Calculated properties

tetragonal BaPtSi3 (I4mm), biaxial ε_∥ = -1.5%, (001) plane / r²SCAN / lowest Γ-point phonon frequency excluding acoustic modes (imaginary reported as negative) 120.2 cm^-1
trigonal Pb2H3Br (P-3m1) / PBEsol / mass density 8.058 g/cm³ / average nearest-neighbor distance 2.431 Å / a 4.092 Å / c-axis lattice parameter 7.069 Å / Pb-site bond length averaged over the 4 nearest neighbours 2.346 Å